1. Zr$_{4}$CN (I$\bar{4}$m2), constrained to the Ti$_{4}$CN lattice: r2SCAN meta-GGA electronic DOS in a window of about ±0.2 eV centered on the Fermi energy 0.400 states/eV per atom, polarization-averaged intraband plasma energy 4.899 eV, free-carrier plasma energy in the ab plane 5.038 eV, c-axis Drude plasma frequency 4.608 eV, direction-averaged ρλ 11.58 10⁻¹⁶ Ω m², in-plane ρλ product 10.37 10⁻¹⁶ Ω m²